Computed values

formula  case  method  remark  result
α-cristobalite SiO2(101) with 2.4 OSiMe3 and 2.4 OH per nm²  reaction O-H* + InMe3 → O-InMe2* + CH4 (first ligand exchange), 1.63 nm² cell  HSE06-D3(BJ)//r2SCAN+rVV10  not checked against measurements  E_ads before reaction (negative = bound) -0.69 eV; E(separated products) − E(separated reactants) -1.13 eV; ΔE from infinitely separated reactants to infinitely separated products for the best of the sites tested -1.53 eV; relative energy of the adsorbed product state before desorption (separated reactants = 0) -1.36 eV; energy change on desorption of the product molecule (adsorbed → gas) 0.23 eV
H-terminated Ge(100)-(2×1) (one H per dimer atom)  etch step (*Ge)Ge(OH)3 + H2O(g) → *GeH + Ge(OH)4(g) (H2O breaking the last Ge-Ge back bond; once the site has reacted with 2 H2O), 1.28 nm² supercell  r2SCAN+rVV10  not checked against measurements  E_ads of the reactant (negative if bound) -0.50 eV
LiF(100)  ligand transfer F* + Hhfac → hfac* + HF, which hands hfac to a top Li atom (originally bonded to 5 F), 1.18 nm² cell  RPBE//r2SCAN+rVV10  not checked against measurements  reactant adsorption energy before reaction (negative means binding) 0.58 eV; energy of reaction from isolated reactants to desorbed products, with the surface in its most stable structure found 1.11 eV
H-terminated Si(110) (one H per surface Si atom)  etch step H2O2(g) → H2O (near the surface, with no covalent bond to it) + O (on the site's own Si and its neighbour Si), with the surface's Si-Si (the named bond) parted (the first reaction of H2O2 near the Si-Si chain bond of (*Si)(*SiH)2SiH), 1.25 nm² supercell  rev-vdW-DF2//r2SCAN+rVV10  not checked against measurements  E_ads of the reactant (negative if bound) -0.18 eV; energy of the product state with respect to the non-interacting reactants -4.51 eV
hydroxylated rutile SnO2(110), with 4.7 terminal OH and 4.7 bridging OH per nm²  reaction O-H* + Ga(NMe2)3 → O-Ga(NMe2)2* + HNMe2 (first ligand exchange), 1.29 nm² cell  HSE06-D3(BJ)//r2SCAN+rVV10  not checked against measurements; charge probably enters the slab's conduction band, so it's sensitive to the k-mesh and method; its electronic state is in doubt; sensitive to the slab's thickness  reactant adsorption energy (negative if bound) -1.15 eV
GaN(0001) with θ(OH) = 0.75 and θ(H2O) = 0.25 per top-layer Ga atom  reaction O-H* + Ti(NMe2)4 → O-Ti(NMe2)3* + HNMe2 (first ligand exchange), surface cell area 1.05 nm²  rev-vdW-DF2//r2SCAN+rVV10  not checked against measurements; the polar slab has an unscreened field  reactant adsorption energy (negative if bound) -0.64 eV
fluorinated monoclinic ZrO2(-111) surface at a F coverage of 18.0 nm⁻²  ligand transfer F* + SnCl4 → Cl* + SnFCl3, which hands Cl to a top Zr atom (originally bonded to 5 F and 3 O), surface unit cell of 1.33 nm²  r2SCAN+rVV10  not checked against measurements; the starting site has a lower form; the surface is metastable, as it has a lower form  reactant adsorption energy before reaction (negative means binding) -0.55 eV; reaction energy with products still adsorbed, relative to the separated reactants -0.06 eV
β-Si3N4(0001) (NH2: 6.0 nm⁻², NH: 6.0 nm⁻²)  etch step (*N)2(*NH)Si(OCH3) + HCl(g) → (*N)2SiCl(OCH3)···*NH2 (HCl adding across the Si-N back bond (to *NH)), 1.50 nm² supercell  HSE06-D3(BJ)//r2SCAN+rVV10 with a CCSD(T) cluster correction  not checked against measurements; a proton is already shared or passed in the adsorbed state  E_ads of the reactant (negative if bound) -0.93 eV
clean mixed-dimer 2×4 reconstruction of GaP(001)  reaction Si2H6(g) → SiH3* + SiH3* (dissociative adsorption; SiH3 goes to the Ga atom and SiH3 to the P atom) at the two atoms of one dimer (bare Ga and bare P), 2.36 nm² surface cell  r2SCAN+rVV10  not checked against measurements  E_ads before reaction (negative = bound) -0.43 eV; reaction energy from infinitely separated reactants to the product, best site found -1.27 eV
GaAs(110) surface without adsorbates  reaction PH3(g) → PH2* + H* (dissociative adsorption; PH2 goes to the Ga atom and H to the P atom) at two bonded surface atoms (bare Ga and bare P), surface cell area 1.35 nm²  rev-vdW-DF2//r2SCAN+rVV10  not checked against measurements  reactant adsorption energy (negative if bound) -0.68 eV; overall reaction energy, from the separated reactants to the product -0.76 eV
MgO (100) surface, no adsorbates  ligand transfer O* + TiF4 → O-TiF3* + F*, which hands F to a top Mg atom (originally bonded to 5 O), surface unit cell of 1.41 nm²  r2SCAN+rVV10  not checked against measurements  reactant adsorption energy before reaction (negative means binding) -2.50 eV; reaction energy ΔEr from the isolated reactants to the product -0.10 eV
otherwise H-saturated diamond(001)-2×1 slab  reaction BH3(g) → BH2* + H* (dissociative adsorption) at the two atoms of one dimer (bare C and bare C), surface cell area 1.01 nm²  HSE06-D3(BJ)//r2SCAN+rVV10  not checked against measurements  reactant adsorption energy (negative if bound) -0.11 eV; overall reaction energy, from the separated reactants to the product -3.89 eV
bare bixbyite Y2O3(111)  ligand transfer O* + SiF4 → O-SiF3* + F*, which hands F to a top Y atom (originally bonded to 5 O), 1.94 nm² cell  HSE06-D3(BJ)//r2SCAN+rVV10  not checked against measurements  reactant adsorption energy before reaction (negative means binding) -2.49 eV
bare RuO2(110)  etch step CF4(g) → CF3 (on 1 Ru) + F (on 1 Ru), where the CF3 is held only through its F, with no bond from its C to the surface (CF4 breaking its C-F bond), 1.18 nm² cell  RPBE//r2SCAN+rVV10  not checked against measurements; its electronic state is in doubt; r2SCAN+rVV10's magnetism here may be an artefact  reactant adsorption energy before reaction (negative means binding) 0.30 eV
θ-TaN(0001), with a full layer of NH in the places of the next N  reaction N-H* + InMe3 → N-InMe2* + CH4 (first ligand exchange), 0.89 nm² cell  r2SCAN+rVV10  not checked against measurements; its electronic state is in doubt  reactant adsorption energy (negative if bound) -0.82 eV; energy of reaction between isolated reactants and isolated products -1.32 eV
(010)-oriented β-Ga2O3 with a hydroxylated surface, 5.8 terminal and 5.8 bridge-bonded OH per nm²  reaction O-H* + In(NMe2)3 → O-In(NMe2)2* + HNMe2 (first ligand exchange), surface cell area 1.37 nm²  HSE06-D3(BJ)//r2SCAN+rVV10  not checked against measurements; a more strongly bound state lies off this path  reactant adsorption energy (negative if bound) -2.14 eV
fluorinated α-Al2O3(0001), with 10.2 F per nm²  ligand transfer F* + BBr3 → Br* + BFBr2, which hands Br to a top Al atom (originally bonded to 2 O and 2 F), 1.37 nm² cell  r2SCAN+rVV10  not checked against measurements; the starting site has a lower form  reactant adsorption energy before reaction (negative means binding) -0.57 eV; E_rxn, isolated reactants to isolated products -0.49 eV; reaction energy with products still adsorbed, relative to the separated reactants -0.99 eV; energy of the desorbed gaseous product relative to its adsorbed state 0.49 eV
hydroxylated monoclinic HfO2(001), with 7.6 bridging OH per nm²  reaction O-H* + Ta(NtBu)(NEt2)3 → O-Ta(NtBu)(NEt2)2* + HNEt2 (first ligand exchange), 1.06 nm² cell  r2SCAN+rVV10  not checked against measurements  reactant adsorption energy (negative if bound) -1.70 eV; energy of reaction between isolated reactants and isolated products -0.79 eV; E_rxn at the most stable site found (separated products vs. separated reactants) -2.61 eV; energy change from separated reactants to products still adsorbed on the surface -1.88 eV; energy needed to release the adsorbed product into the gas phase 1.09 eV
otherwise clean AlN(10-10) surface  reaction SiH4(g) + NH2* → NH(SiH3)* + H2(g) (exchange with a surface group; the two bonds swap partners) at a surface Al atom, H on an adjacent N, 1.23 nm² surface cell  HSE06-D3(BJ)//r2SCAN+rVV10  not checked against measurements  reactant adsorption energy (negative if bound) -0.82 eV
Si0.5Ge0.5 (100) (2x1, H termination, 1 H/dimer atom)  reaction Si-H* + InMe3 → Si-InMe2* + CH4 (ligand exchange on a hydrogen-ended surface), surface cell area 1.22 nm²  RPBE//r2SCAN+rVV10  not checked against measurements; one random arrangement of the alloy  reactant adsorption energy (negative if bound) 0.34 eV; energy of reaction between isolated reactants and isolated products -0.75 eV; energy change from separated reactants to products still adsorbed on the surface -0.68 eV; energy needed to release the adsorbed product into the gas phase -0.07 eV